Calculated properties

Within r2SCAN+rVV10, averaged at 300 K, C2I2SeY4 [P-3m1] is found to have a mean hole mass of 0.649 mₑ. Within a calculation of effective masses (r2SCAN on HSE06+D3's structure, without spin-orbit coupling), GaISe [Pmn21] is found to have a mean hole mass of 0.74 mₑ, a density-of-states mass of the electrons of 0.30 mₑ, an electron mass in the lightest direction of 0.19 mₑ, an electron mass in the heaviest direction of 0.48 mₑ, an electrons' distance to the next band at their edge of 0.49 eV and a density-of-states mass of the holes of 1.40 mₑ.